First-principles data

At the r2SCAN level, Sc3CoRu3In (R-3m) shows a density of 7.86 g/cm³, an energy above competing phases of 53 meV/atom, a cohesive energy of 5.19 eV/atom and a states at Fermi level of 0.56 per eV per atom. According to r2SCAN, Ruddlesden-Popper Ba₂ZrO₄ (I4/mmm, no. 139) has a density of 6.02 g/cm³, an energy above competing phases of -9 meV/atom and a cohesive energy of 6.40 eV/atom. At the r2SCAN level, chalcopyrite BeGeAs₂ shows a density of 4.86 g/cm³, an energy above competing phases of -66 meV/atom and a cohesive energy of 3.60 eV/atom. According to PBEsol, RbK₃O (P6₃/mmc, no. 194) has a density of 1.39 g/cm³ and a states at Fermi level of 0.25 per eV per atom. According to r²SCAN+rVV10, Ga₅AsN₆ (Cmc2₁, no. 36) has a density of 5.78 g/cm³, an energy above competing phases of 88 meV/atom and a cohesive energy of 4.43 eV/atom. At the r2SCAN level, UMnC2 (P4/nmm) shows a density of 11.08 g/cm³, an energy above competing phases of 16 meV/atom, a cohesive energy of 6.18 eV/atom and a states at Fermi level of 0.32 per eV per atom. As measured, GeSeS (β) has a density of 3.6 g/cm³ (after shock compression). According to r2SCAN, GeSeS (Cc, no. 9) has a density of 3.61 g/cm³ and an energy above competing phases of 10 meV/atom. At the r²SCAN+rVV10 level, ordered AgTe₀.₅S₀.₅ (Cmc2₁, no. 36) shows a density of 6.43 g/cm³, an energy above competing phases of 70 meV/atom, a cohesive energy of 2.99 eV/atom and a states at Fermi level of 0.11 per eV per atom. As measured, VB (Cmcm) has a density of 5.44 g/cm³ (CrB type, pycnometry). According to r2SCAN, CrB-type VB has a density of 5.72 g/cm³, an energy above competing phases of -56 meV/atom, a cohesive energy of 6.33 eV/atom and a states at Fermi level of 0.28 per eV per atom. According to r2SCAN, BaLa₂Si₂O₈ (C2/c, no. 15) has a density of 5.78 g/cm³, an energy above competing phases of 60 meV/atom and a cohesive energy of 6.64 eV/atom. At the r²SCAN+rVV10 level, InPSe₂S₂ (P1, no. 1) shows a density of 3.93 g/cm³, an energy above competing phases of 26 meV/atom and a cohesive energy of 3.37 eV/atom. According to r²SCAN+U, K₄CaCu₂O₄ (P4₁2₁2, no. 92) has a density of 3.08 g/cm³ and an energy above competing phases of 95 meV/atom.